compound  symmetry  system  functional  remark  result
ordered Sn0.5Ge0.5  P63mc  phosphorus incorporated on the germanium sublattice (P_Ge), 5.56% P  vdW-DF-cx  -  calculated energy of the lowest unoccupied state relative to the highest occupied state 0.000 eV
IrSi (iridium silicide)  P213  -  PW91  -  calculated energy of the lowest unoccupied state relative to the highest occupied state 0.000 eV
K2TaNbO6 (potassium tantalum niobium oxide)  Fm-3m  cadmium incorporated on the potassium sublattice (Cd_K), 1 in 6  DFT (PBE)  -  calculated energy of the lowest unoccupied state relative to the highest occupied state 0.000 eV
InGaAsSb  Pm  neutral Ga-on-In antisite (site 2 of 2), 32-atom cell  DFT (PBE)  -  calculated energy of the lowest unoccupied state relative to the highest occupied state 0.000 eV
ordered Ta0.5Nb0.5P  Pc  silicon incorporated on the phosphorus sublattice (Si_P) (site 2 of 2), 25% Si  DFT (PBEsol)  -  calculated energy of the lowest unoccupied state relative to the highest occupied state 0.000 eV
Ge2SbAsTe5  P3m1  -  rev-vdW-DF2  -  calculated energy of the lowest unoccupied state relative to the highest occupied state 0.153 eV
ordered Sn0.5Si0.5O2  C2221  phosphorus incorporated on the oxygen sublattice (P_O) (site 1 of 2), 12.5% P  HSE06@PBE  -  calculated energy of the lowest unoccupied state relative to the highest occupied state 2.130 eV; total spin moment per cell 1 Bohr magnetons; maximum local spin moment 0.315 Bohr magnetons
In3PAs2  I-4m2  Pb substituting for In (next to 4 As), under -1.5% of biaxial strain in the (001) plane, 16.7% Pb  PBE+D3  -  calculated energy of the lowest unoccupied state relative to the highest occupied state 0.000 eV
α-GeTe  R3m  In substituting for Ge, under -1.5% of biaxial strain in the (0001) plane, 1 in 16  DFT (PBEsol)  -  calculated energy of the lowest unoccupied state relative to the highest occupied state 0.000 eV
In2GaN3 (indium gallium nitride)  C2/m  neutral gallium vacancy (V_Ga), under +2.25% of biaxial strain in the (10-10) plane ({211} on the underlying cubic axes), 24-atom cell  DFT (PBEsol)  doubtful: the moment doesn't fit the electron count, so bands are partly filled on this k-mesh  calculated energy of the lowest unoccupied state relative to the highest occupied state 0.000 eV
CdZn2Te3 (cadmium zinc telluride)  P63mc  indium incorporated on the zinc sublattice (In_Zn) (site 1 of 2), 1 in 12  PBE+D3(BJ)  -  calculated energy of the lowest unoccupied state relative to the highest occupied state 0.000 eV
HfZrO4  P-4m2  N substituting for O (10-fold site), 12.5% N  HSE06@PBE  -  calculated energy of the lowest unoccupied state relative to the highest occupied state 1.859 eV; total spin moment per cell 1 Bohr magnetons; maximum local spin moment 0.265 Bohr magnetons
clausthalite (PbSe)  -  neutral interstitial lead (Pb_i), 32-atom cell  DFT (PBEsol)  -  calculated energy of the lowest unoccupied state relative to the highest occupied state 0.000 eV
TaNbO5 (tantalum niobium oxide)  P2/m  arsenic incorporated on the oxygen sublattice (As_O) (site 5 of 6), 5% As  DFT (PBEsol)  -  calculated energy of the lowest unoccupied state relative to the highest occupied state 0.526 eV
YSc2N3 (yttrium scandium nitride)  P2/m  sulfur incorporated on the nitrogen sublattice (S_N) (site 4 of 4), 1 in 12  rev-vdW-DF2  -  calculated energy of the lowest unoccupied state relative to the highest occupied state 0.000 eV
YGa4AlN6 (yttrium gallium aluminum nitride)  P3m1  carbon incorporated on the nitrogen sublattice (C_N) (site 6 of 6), 16.7% C  PW91  -  calculated energy of the lowest unoccupied state relative to the highest occupied state 0.000 eV
ordered Mo0.5W0.5Se2  P-6m2  neutral tungsten vacancy (V_W), 24-atom cell  HSEsol  doubtful: the moment doesn't fit the electron count, so bands are partly filled on this k-mesh  calculated energy of the lowest unoccupied state relative to the highest occupied state 0.000 eV; total spin moment per cell 1.5 Bohr magnetons; maximum local spin moment 0.153 Bohr magnetons
Ca2Ti2MnO8 (calcium titanium manganese oxide)  C2/m  neutral hydrogen interstitial defect (H_i), 26-atom cell  HSE06 hybrid DFT  -  calculated energy of the lowest unoccupied state relative to the highest occupied state 1.669 eV; total spin moment per cell 5 Bohr magnetons; maximum local spin moment 2.607 Bohr magnetons
InGaAlAs3 (indium gallium aluminum arsenide)  P3m1  neutral indium-on-arsenic antisite defect (In_As) (next to 1 Al and 3 In), 24-atom cell  PBE+D4  -  calculated energy of the lowest unoccupied state relative to the highest occupied state 0.000 eV
W2SSeTe2  P3m1  phosphorus incorporated on the sulfur sublattice (P_S), 1 in 4  HSE06 hybrid DFT  -  calculated energy of the lowest unoccupied state relative to the highest occupied state 0.000 eV
Zn6S5Se  P3m1  P substituting for S (site 1 of 5), 6.67% P  HSE06 hybrid DFT  -  calculated energy of the lowest unoccupied state relative to the highest occupied state 0.000 eV
WMo2Si6  C222  neutral W vacancy, 36-atom cell  DFT-LDA  -  calculated energy of the lowest unoccupied state relative to the highest occupied state 0.000 eV
ordered Si0.5Ge0.25Sn0.25  R3m  aluminum incorporated on the silicon sublattice (Al_Si) (next to 1 Ge and 3 Sn), 1 in 14  DFT (PBE)  -  calculated energy of the lowest unoccupied state relative to the highest occupied state 0.000 eV
Ga2AlSb3 (gallium aluminum antimonide)  P3m1  neutral antimony vacancy (V_Sb) (site 2 of 6), 36-atom cell  DFT (PBEsol)  -  calculated energy of the lowest unoccupied state relative to the highest occupied state 0.000 eV
ordered Sn0.125Si0.375Ge0.5  P1  carbon incorporated on the germanium sublattice (C_Ge) (site 1 of 4), 1 in 16  r2SCAN meta-GGA  -  calculated energy of the lowest unoccupied state relative to the highest occupied state 0.154 eV
PtPdTe4 (platinum palladium telluride)  P21/c  neutral palladium vacancy (V_Pd), 24-atom cell  DFT (PBE)  -  calculated energy of the lowest unoccupied state relative to the highest occupied state 0.000 eV
LiH2N  C2  neutral hydrogen vacancy (V_H) (site 1 of 2), 32-atom cell  HSE06 hybrid DFT  -  calculated energy of the lowest unoccupied state relative to the highest occupied state 2.692 eV; total spin moment per cell 1 Bohr magnetons; maximum local spin moment 0.592 Bohr magnetons
CdZnSeTe  P3m1  arsenic incorporated on the tellurium sublattice (As_Te) (site 3 of 3), 1 in 9  DFT (PBE)  -  calculated energy of the lowest unoccupied state relative to the highest occupied state 0.000 eV
GaBP2  R3m  silicon incorporated on the boron sublattice (Si_B), under +1% of biaxial strain in the (0001) plane ({111} on the underlying cubic axes), 25% Si  DFT-LDA  -  calculated energy of the lowest unoccupied state relative to the highest occupied state 0.000 eV
Ga4TeSe3  P3m1  Bi substituting for Te, 1 in 4  r2SCAN+D3(BJ)  doubtful: the moment doesn't fit the electron count, so bands are partly filled on this k-mesh  calculated energy of the lowest unoccupied state relative to the highest occupied state 0.000 eV
GaAlO3  Cc  P substituting for O (next to 1 Al and 2 Ga), 1 in 24  HSE06@PBE  -  calculated energy of the lowest unoccupied state relative to the highest occupied state 2.433 eV; total spin moment per cell 1 Bohr magnetons; maximum local spin moment 0.303 Bohr magnetons
ZrSiC2  P3m1  vanadium incorporated on the zirconium sublattice (site 3 of 3), 16.7% V  HSEsol  doubtful: the step to a band edge, which was taken from another method's bands, may not hold here  calculated energy of the lowest unoccupied state relative to the highest occupied state 0.000 eV